Task: estimate the DFT (r2SCAN) result for ErGeLi (#189).
Answer: average on-site force constant of Li 55 N/m, average on-site force constant of Er 105 N/m and average on-site force constant of Ge 103 N/m

Task: estimate the r2SCAN+rVV10 result for GeSn$_3$Te$_4$ (#160).
Answer: average on-site force constant of Sn 48 N/m, average on-site force constant of Ge 55 N/m and average on-site force constant of Te 62 N/m

Q: What does DFT (r2SCAN) give for Ca5Ge3H (I4/mcm)?
A: The average on-site force constant of Ca is 64 N/m, the average on-site force constant of Ge is 75 N/m and the average on-site force constant of H is 42 N/m.

Task: estimate the DFT (r2SCAN) result for Ag$_6$F$_{12}$Ta (#148).
Answer: average on-site force constant of Ag 80 N/m, average on-site force constant of Ta 651 N/m and average on-site force constant of F 97 N/m

Task: estimate the DFT (r2SCAN) result for Al$_9$BaFe$_2$ (#191).
Answer: average on-site force constant of Ba 52 N/m, average on-site force constant of Fe 207 N/m and average on-site force constant of Al 111 N/m

Task: estimate the DFT (r2SCAN) result for Cu$_2$Ge$_3$O$_8$ (#12).
Answer: average on-site force constant of Cu 166 N/m, average on-site force constant of Ge 434 N/m and average on-site force constant of O 256 N/m

Q: What does r2SCAN+rVV10 give for AlCuIn$_4$Se$_8$ (#111)?
A: The average on-site force constant of Cu is 59 N/m, the average on-site force constant of In is 138 N/m, the average on-site force constant of Al is 166 N/m and the average on-site force constant of Se is 122 N/m.

Task: estimate the DFT (r2SCAN) result for Hf3Ge (P42/n).
Answer: average on-site force constant of Hf 142 N/m and average on-site force constant of Ge 170 N/m

Task: estimate the DFT (r2SCAN) result for Ag$_2$Mn$_3$S$_6$ (#12).
Answer: average on-site force constant of Ag 49 N/m, average on-site force constant of Mn 145 N/m and average on-site force constant of S 100 N/m

Task: estimate the DFT (r2SCAN) result for MgZr3N4 (I4/mmm).
Answer: average on-site force constant of Mg 131 N/m, average on-site force constant of Zr 248 N/m and average on-site force constant of N 197 N/m

Q: What does DFT (r2SCAN) give for Gd3AlC (Pm-3m)?
A: The average on-site force constant of Gd is 102 N/m, the average on-site force constant of Al is 48 N/m and the average on-site force constant of C is 110 N/m.

Q: What does r2SCAN+rVV10 give for EuI2 (Pbca)?
A: The average on-site force constant of Eu is 57 N/m and the average on-site force constant of I is 45 N/m.

Task: estimate the DFT (r2SCAN) result for Ru (#194).
Answer: average on-site force constant of Ru 190 N/m

Task: estimate the DFT (r2SCAN) result for S$_6$Sc$_3$Sn (#148).
Answer: average on-site force constant of Sc 125 N/m, average on-site force constant of Sn 140 N/m and average on-site force constant of S 111 N/m

Q: What does DFT (r2SCAN) give for zinc blende BeS?
A: The average on-site force constant of Be is 148 N/m and the average on-site force constant of S is 199 N/m.

Task: estimate the DFT (r2SCAN) result for LaPd$_3$S$_4$ (#223).
Answer: average on-site force constant of La 109 N/m, average on-site force constant of Pd 133 N/m and average on-site force constant of S 145 N/m

Q: What does r2SCAN+rVV10 give for Ag$_2$CdS$_2$Se$_2$Sn (#5)?
A: The average on-site force constant of Ag is 51 N/m, the average on-site force constant of Cd is 85 N/m, the average on-site force constant of Sn is 200 N/m, the average on-site force constant of Se is 116 N/m and the average on-site force constant of S is 129 N/m.

Q: What does DFT (r2SCAN) give for juangodoyite C$_2$CuNa$_2$O$_6$ (#14)?
A: The average on-site force constant of Na is 46 N/m, the average on-site force constant of Cu is 248 N/m, the average on-site force constant of C is 886 N/m and the average on-site force constant of O is 396 N/m.

Q: What does DFT (r2SCAN) give for CuF$_3$ (#167)?
A: The average on-site force constant of Cu is 378 N/m and the average on-site force constant of F is 141 N/m.

Task: estimate the r2SCAN+U result for SrCoO3 (Pna21).
Answer: average on-site force constant of Sr 90 N/m, average on-site force constant of Co 551 N/m and average on-site force constant of O 199 N/m

Task: estimate the DFT (r2SCAN) result for β-Hf$_2$O$_9$P$_2$.
Answer: average on-site force constant of Hf 406 N/m, average on-site force constant of P 1036 N/m and average on-site force constant of O 354 N/m

Q: What does DFT (r2SCAN) give for CaPtO3 (Pnma)?
A: The average on-site force constant of Ca is 150 N/m, the average on-site force constant of Pt is 556 N/m and the average on-site force constant of O is 208 N/m.

Task: estimate the DFT (r2SCAN) result for YScF6 (Fm-3m).
Answer: average on-site force constant of Y 284 N/m, average on-site force constant of Sc 325 N/m and average on-site force constant of F 105 N/m

Task: estimate the r2SCAN+rVV10 result for HgMgP$_4$Sn$_2$ (#82).
Answer: average on-site force constant of Mg 106 N/m, average on-site force constant of Hg 73 N/m, average on-site force constant of Sn 185 N/m and average on-site force constant of P 159 N/m

Task: estimate the DFT (r2SCAN) result for perovskite F$_3$KMg.
Answer: average on-site force constant of K 52 N/m, average on-site force constant of Mg 201 N/m and average on-site force constant of F 102 N/m

Q: What does DFT (r2SCAN) give for Au$_3$K$_3$O$_2$Rb$_4$ (#71)?
A: The average on-site force constant of Rb is 29 N/m, the average on-site force constant of K is 30 N/m, the average on-site force constant of Au is 15 N/m and the average on-site force constant of O is 60 N/m.

Q: What does DFT (r2SCAN) give for AsCV$_2$ MAX phase?
A: The average on-site force constant of V is 219 N/m, the average on-site force constant of C is 249 N/m and the average on-site force constant of As is 191 N/m.

Q: What does DFT (r2SCAN) give for Bi$_2$HoIO$_4$ (#123)?
A: The average on-site force constant of Ho is 176 N/m, the average on-site force constant of Bi is 208 N/m, the average on-site force constant of O is 151 N/m and the average on-site force constant of I is 44 N/m.

Task: estimate the DFT (r2SCAN) result for InLa$_5$S$_8$ (#82).
Answer: average on-site force constant of La 108 N/m, average on-site force constant of In 34 N/m and average on-site force constant of S 81 N/m

Task: estimate the r2SCAN+U result for AsBaMnO$_6$ (#149).
Answer: average on-site force constant of Ba 74 N/m, average on-site force constant of Mn 387 N/m, average on-site force constant of As 388 N/m and average on-site force constant of O 213 N/m

Task: estimate the DFT (r2SCAN) result for Al$_2$GeO$_4$ (#40).
Answer: average on-site force constant of Al 449 N/m, average on-site force constant of Ge 203 N/m and average on-site force constant of O 281 N/m

Task: estimate the DFT (r2SCAN) result for ilmenite-type AsLiO$_3$ (#148).
Answer: average on-site force constant of Li 52 N/m, average on-site force constant of As 612 N/m and average on-site force constant of O 282 N/m